The reaction Ti* + 4 F* + 2 HCOOH(g) → Ti vacancy + TiF2(HCOO)2(g) + 2 HF(g) at a top Ti atom (originally bonded to 4 O and 2 F) on fluorinated anatase TiO2(101), with 10.3 F per nm² (1.16 nm² cell) was studied in HSE06-D3(BJ)//r2SCAN+rVV10 (remark: r2SCAN+rVV10 missed its lab check on which materials etch), where its overall reaction energy per removed atom equals 4.40 eV.
vacant N site near the boundary between non-crystalline Al₂O₃ and non-crystalline Si₃N₄ (3.1 Å into the amorphous Si3N4 from interface 2, at a site bonded to 3 Si, Fermi level at the VBM of amorphous Si3N4, against N2 molecules) was studied in HSE (remark: one site in one model; not checked against measurements), where its defect formation energy in charge state +3 equals 0.60 eV, its defect formation energy in charge state 0 equals 4.14 eV and its defect formation energy in charge state -1 equals 6.41 eV.
Si substituting for P at an undissociated screw dislocation in Ga1 P1 (space group F4̄3m) (Burgers vector 1/2⟨110⟩, line along ⟨110⟩, core structure: glide set, reconstructed with a double period, one defect per 15.4 Å of line) was studied in HSE06 on r2SCAN geometries (remark: the same calculation in r2SCAN missed its lab check in Si), where its binding energy to the dislocation (positive = attractive) at a Fermi level 0.4 eV above the VBM equals 1.45 eV and its binding energy to the dislocation (positive = attractive) at a Fermi level 1.74 eV above the VBM equals 0.76 eV.
the product complex of the gas-phase ligand exchange Ta((CH3)3CN)(N(CH3)2)3 + AlH(CH3)2 → TaH((CH3)3CN)(N(CH3)2)2 + Al(N(CH3)2)(CH3)2 (singlet) was studied in PBE0-D3(BJ)//ωB97X-D3(BJ) (remark: not checked against measurements), where its enthalpy relative to the separated reactants at 298 K equals -182.3 kJ mol⁻¹.
Within RPBE on rescaled rev-vdW-DF2 geometries, Ta substituting for one Al atom at a depth of 2.9 Å in Al-terminated NiAl(100) (remark: the same calculation in rev-vdW-DF2 missed its lab check on pure metals; the clean slab may be magnetic) is found to have a substitution energy of Ta for Al relative to bulk Ta and bulk Al of 1.25 eV.
Within r2SCAN molecular dynamics, the recoil ejection of SiCl(OH) from the surface of rearranged form of amorphous SiO2 with OH, then modified (added HCl: 1.4 per nm²) (kick along the outward normal to the group SiCl(OH) as a whole, which has 2 Si-O bonds to the surface and whose Si lies 2.65 Å below the highest atom, 1.45 nm² cell at 0 K, one trajectory after a recoil of 17.84 eV, the departing fragment being the kicked atoms with any ligands that hung on them, less any that have broken away) (remark: may be off, as the trajectory didn't conserve energy well; a learned potential made the glass) is found to have a normal kinetic energy of the departing fragment at 8.22 fs of 15.18 eV, a normal kinetic energy of the departing fragment at 16.79 fs of 10.88 eV, a normal kinetic energy of the departing fragment at 28.77 fs of 6.07 eV, a normal kinetic energy of the departing fragment at 43.65 fs of 3.47 eV, a normal kinetic energy of the departing fragment at 64.61 fs of 1.50 eV and a normal kinetic energy of the departing fragment at 108.78 fs of 0.09 eV.
gaseous MnCp(C2Me2)(CO)⁺ (doublet, cation of: (2-butyne)(carbonyl)(cyclopentadienyl)manganese) was studied in PBE0-D3(BJ)//ωB97X-D3(BJ) (remark: a ground state's spin is unsure), where its Eel(sextet) − Eel(doublet) equals 0.01 eV and its E_elec(S = 3/2) − E_elec(S = 1/2) equals -0.02 eV.
tin-doped Si₃Ge (P-4m2) containing 3.8×10²⁰ cm⁻³ of substitutional Sn_Si (1.04% of that sublattice) (ordered alloy, periodic array of neutral dopants, site beside 2 Si and 2 Ge, at the undoped r2SCAN lattice, site symmetry mm2, no spin-orbit coupling) was studied in HSE06 on r2SCAN geometries (remark: this method missed its lab check; another form is close in energy, and other methods may prefer it), where its calculated ΔEg on doping (host-like band edges) equals -0.022 eV.
An O atom (bonded to 2 Ga and 1 Zn; 3.11 Å from the defect) at interstitial H (charge +1; as a hydroxyl; nearest metals Zn at 2.4 Å, Zn at 2.4 Å, Zn at 2.6 Å, Ga at 2.7 Å and Zn at 2.7 Å) in amorphous Ga-Zn oxide (Ga:Zn = 1:1) was studied in LAK on r2SCAN geometries (remark: such values missed their lab check; a learned potential made the glass; includes a lasting rearrangement of the glass; the sign means little, as η is near 1), where its ¹⁷O C_Q equals 5.12 MHz.
Within B3LYP-D4/C-PCM, the intermediate in the aqueous cleavage of the Ge-Ge bond of Ge(GeH3)3-GeH3 (a cluster model of germanium) by F⁻ with NH4⁺ (3 further explicit waters, etchant at 1 mol/L, its parts already together, direct path with no adduct; at this point: with the bond broken and a new group on the center) is found to have a Ge-Ge bond distance (bond to the leaving group) of 3.724 angstrom, a Ge–F bond distance (new bond) of 1.925 angstrom and a bond angle between the newly attached and departing groups of 175 °.
an uncharged 180° domain wall in an SnS-type monolayer of Sn2SSe (Sn and S above, Sn and Se below) (started on a row with a lower metal, two walls per 10 cells) was studied in LDA (remark: not checked against measurements; the wall may be at a saddle, and functionals differ widely), where its domain wall energy (negative if stripe domains are favored) equals 9.16 meV/Å, its wDW from the steepest inter-row gradient equals 10.9 angstrom and its max. polar off-centering between DWs divided by the monodomain value equals 0.92.
a vacuum-separated Hf₀.₅Zr₀.₅O₂ (001) slab containing 6 cation planes and constructed from the non-centrosymmetric orthorhombic structure (space group Pca2_1) (polar axis c, Hf and Zr in alternate planes, 1×2 cell, with 2 × (OH⁻ added on the positive face and H⁺ added on the negative face), doped with 2 Sm for Hf and 1 O vacancy per 53 Å² cell, dopants in the outermost cation layer at the polarization's negative face) was studied in one-shot HSE06 on r2SCAN+rVV10 orbitals and geometries (remark: the same calculation in r2SCAN+rVV10 missed its lab check; includes a lasting rearrangement of the host; the doped film is only metastable with the dopants in the middle; includes a rearrangement of a face with the dopants in the middle), where its segregation energy relative to the film centre, negative if favourable equals -0.392 eV per Sm.
The band of the O-H stretch of OH bonded to two Zr (one mode per cell) at the reacting site after the step O-H* + HfCl4 → O-HfCl3* + HCl on hydroxyl-covered monoclinic ZrO₂(1̄11) with 4.5 bridged OH groups per nm² (1.3 nm² cell) was studied in rev-vdW-DF2 (remark: not checked against measurements; the product may have lower forms), where its IR intensity per cell with the field normal to the surface equals 20 km/mol.
Within r2SCAN on r2SCAN+rVV10 geometries, a surface O atom (bonded to 2 Al, and to Si of the adsorbate; level with the adsorbate-free surface's top heavy atom; one of 2 alike) beside the adsorbed product of the step O-H* + O-SiCl3* → (O)2SiCl2* + HCl (earlier: SiCl4 binds at O-H and loses Cl as HCl) on hydroxyl-terminated α-Al₂O₃(0001) at a bridging OH coverage of 15.3 nm⁻² (coverage 0.73 per nm²) (remark: the product may have lower forms) is found to have a Bader charge on O in the ground state of -1.63 e, a Bader charge on core-ionised O, counting the hole's positive charge of -0.93 e and a full span of initial-state O 1s XPS shifts within the set of like atoms (highest − lowest) of 0.23 eV.
the gas-phase dissociative electron attachment e⁻ + Ta(NtBu)F → Ta(NtBu) + F⁻ was studied in CCSD(T)//ωB97X-D3(BJ) (remark: not checked against measurements), where its thermodynamic threshold energy at 0 K equals 2.75 eV.
Within r2SCAN+rVV10, a 6-atom Ag cluster on bare CoSi2(111), ending in a Si-Co-Si trilayer (unreacted with the surface) (remark: this method missed its lab check) is found to have an E_upright/heaped − E_flat of 0.48 eV.
Within PBEsol ΔSCF on r2SCAN+rVV10 geometries, a C atom (in C3H7O; bonded to 3 H and C; one of 2 alike) of reacted acetone (turned into C3H7O (with H from the slab, on Si)) on Si(111) surface with each outermost Si atom capped by one H atom (coverage 0.87 per nm²) (remark: not checked against measurements; other products may be lower) is found to have a core-level C 1s binding-energy shift relative to C bonded to 3 H and C in gaseous acetone of -1.68 eV.
Sr₄Sn₃O₁₀ (Ruddlesden-Popper) (stress-free, space group P21/c, the ideal Ruddlesden-Popper cell's axes a ≤ b, single domain at 0 K and fixed strain) was studied in GGA-PBEsol (remark: the Ruddlesden-Popper cell can't hold tilts that may lower it), where its smallest principal component of the static permittivity tensor equals 14.3, its intermediate principal static relative permittivity equals 15.7 and its maximum principal static relative permittivity equals 19.7.
A C atom (in C2H5; bonded to 2 H and C, and to Ti of the surface; one of 2 alike) of the adsorbed product of the step ZnEt* → Zn* + Et* (earlier: ZnEt2 dissociates at its bond to Et) on pristine TiN(100) (coverage 0.86 per nm²) was studied in RPBE ΔSCF on r2SCAN+rVV10 geometries (remark: not checked against measurements; the product may have lower forms), where its C 1s CLS (reference: C bonded to 3 H and C in gas-phase Et2Zn, work function φ of the adsorbate-free surface added) equals -4.41 eV.
An O atom (bonded to 2 In and 2 Zn at 1.98 to 2.53 Å) in indium zinc oxide (amorphous, 5 In per 1 Zn) (defect-free, quenched sample 6) was studied in r2SCAN with semicore states (remark: such values missed their lab check; a learned potential made the glass), where its ¹⁷O C_Q equals 2.42 MHz.
Within transition-state theory with Eckart tunneling on PBE0-D3(BJ)//ωB97X-D3(BJ), the gas-phase reaction Mo(cyclo[CH2CHCHCHCHCHCH])(CO)2 + Si(OH)(OSiH3)3 → MoH(OSi(OSiH3)3)(cyclo[CH2CHCHCHCHCHCH])(CO)2 (second reactant: a molecular model of a lone silanol; surface modeled: silica) (remark: not checked against measurements; overstated, as the saddle lies below the reactants) is found to have a base-10 logarithm of the limiting high-pressure rate constant k∞ in cm³ molecule⁻¹ s⁻¹ at 100 °C of -15.2, a base-10 logarithm of the limiting high-pressure rate constant k∞ in cm³ molecule⁻¹ s⁻¹ at 200 °C of -15.6, a base-10 logarithm of the limiting high-pressure rate constant k∞ in cm³ molecule⁻¹ s⁻¹ at 300 °C of -15.8 and a base-10 logarithm of the limiting high-pressure rate constant k∞ in cm³ molecule⁻¹ s⁻¹ at 400 °C of -16.0.
Within HSE06 (relaxed in HSE06), an O vacancy filled by one H in amorphous In-W-Zn oxide, In:W:Zn atomic ratio 3:1:2 (mean over sites, Fermi level at the conduction band minimum, against ½O2 and ½H2) (remark: a learned potential made the glass; not checked against measurements; single trapped electrons weren't searched, and may be lower in hybrids; at some sites another trap is over 1 eV lower) is found to have a formation energy in charge state -1 of 3.60 eV.
Cl adsorbed on Si-terminated PtSi(011) (axes b < a < c, 1.3 Cl atoms/nm², most stable site) was studied in RPBE on rescaled rev-vdW-DF2 geometries (remark: the same calculation in rev-vdW-DF2 missed its lab check on pure metals), where its E_ads of Cl vs. HCl(g) − ½ H₂(g), negative if exothermic equals -1.26 eV.
S replacing O (SO) in alpha-quartz GeO₂ (charge +1, spin 1/2, about C1 symmetry, nucleus: O with 2 Ge at 1.75 to 1.76 Å, 2.94 Å from the atom with the most spin) was studied in r2SCAN on HSE06 geometries (remark: a lower, rearranged state exists), where its ¹⁷O CQ equals -6.90 MHz and its Voronoi atomic spin population ρ equals 0.049 electrons.
Within r2SCAN on HSE06 geometries, Be replacing Si (BeSi) in 3C-SiC (space group F4̄3m) (3C polytype, charge 0, spin 1, about C2v symmetry, nucleus: Si with 4 C at 1.87 to 1.90 Å, 1.87 Å from the atom with the most spin, mean of 4 alike) is found to have a Voronoi atomic spin population ρ of 0.002 electrons.
HCOO on CO/Mo(110) at a precoverage of 7.1 CO/nm² (1.12 nm² cell) was studied in RPBE//rev-vdW-DF2 (remark: the same calculation in rev-vdW-DF2 missed its lab check on clean surfaces), where its ΔEf (vs. H₂O(g), CH₄(g), H₂(g)) equals 1.45 eV and its shift in adsorption energy vs. the clean surface (positive if weaker) equals 0.47 eV.
Within B3LYP-D4/C-PCM with no outer waters, [TiCl(OH)(H₂O)₄]+ (solvent: water) (octahedral, doublet) is found to have an O–H distance for the bond involving the most positive hydrogen atom of 0.972 angstrom, an E_ZPE of 290.2 kJ mol⁻¹ and a number of atoms directly bonded to the titanium atom of 6.
Within HSE, a pair made of Ge replacing In and Mg replacing In (GeIn–MgIn) in cubic In₂O₃ (charge +1, spin 1/2, on the In site with 6 O at a mean 2.18 Å and the In site with 6 O at a mean 2.19 Å, about C1 symmetry, nucleus: Mg with 6 O at 2.09 to 2.28 Å, part of the defect, 2.12 Å from the atom with the most spin) (remark: a lower, rearranged state exists; the isotropic part lacks core polarization) is found to have an isotropic part of the ²⁵Mg hyperfine tensor of 3.77 MHz and an anisotropic ²⁵Mg hyperfine coupling constant b (A∥ = a + 2b) of -0.24 MHz.
An ordered monolayer of the alkyne C8H6 (R-C≡CH → RCC* + ½ H2, R = phenyl) on clean Al(111) (4.84 molecules per nm², 2 per cell) was studied in optB88-vdW on rev-vdW-DF2 geometries (remark: this kind of calculation missed its lab check; such changes were mostly too negative; noisy by about 0.05 eV; a thicker slab binds a little more weakly), where its coating-induced work function change equals -1.00 eV.
Within HSE06-D3(BJ)//r2SCAN+rVV10, the reaction O-H* + InCl3 → O-InCl2* + HCl (first ligand exchange) on hydroxylated monoclinic HfO₂(1̄11), with 2.3 terminal OH and 2.3 bridging OH per nm² (1.31 nm² cell) is found to have a calculated E_LUMO − E_HOMO of the thin slab before the step (surface states counted) of 5.93 eV, an energy of the slab's highest occupied state with respect to vacuum prior to reaction of -7.75 eV, a lowest unoccupied eigenvalue of the slab prior to the step (E_vac = 0) of -1.82 eV, a calculated gap between the highest occupied and lowest unoccupied levels of the reacted thin slab (surface states included, any gaseous product removed) of 4.91 eV, an E_HOMO (slab, vs. vacuum, after reaction, any gas product removed) of -7.73 eV and a vacuum-referenced LUMO level of the slab after the step and desorption of any gaseous product of -2.82 eV.
A pair made of N replacing S and N replacing S (NS–NS) in 2H-MoS₂ (space group P6₃/mmc) (2H polytype, at the measured lattice, charge 0, D3h symmetry, local vibrational mode: the highest of 4, mainly a stretch of N-N) was studied in r²SCAN (remark: the structure may be metastable in r2SCAN), where its harmonic wavenumber shift Δν for double ¹⁵N-for-¹⁴N substitution of the defect's two nitrogen atoms equals -24.6 cm⁻¹.
Y replacing Sn (YSn) in rutile SnO₂ (charge +1, spin 1, about C2v symmetry, nucleus: O with 2 Sn at 2.04 Å and 1 Y at 2.18 Å, 3.01 Å from the atom with the most spin, mean of 2 alike) was studied in DD-PBE0 on HSE06 geometries (remark: the sign means little, as η is near 1), where its ¹⁷O CQ equals 4.68 MHz.